formula; symmetry; functional; real relative permittivity (n² − k²) at 633 nm; imaginary permittivity ε″ at 633 nm
RhYH3; Cmcm, No. 63; r²SCAN; 7.3; 13
Al4Sr3Ge2; P-62m, No. 189; r²SCAN; 0.66; 23
PtCo3Zr2; R-3m, No. 166; r²SCAN; -3.0; 27
Sn5In2Ba2; P4/mmm, No. 123; r²SCAN; -15; 19
BaMgAu2Ga; I-4m2; r²SCAN; -13; 13
La4NiIr3; Pmm2; r²SCAN; 3.1; 29
Nb11Ti; Cmmm, No. 65; r²SCAN; -3.3; 16
Cu2Ir2La3Si4; Immm, No. 71; r²SCAN; 5.8; 15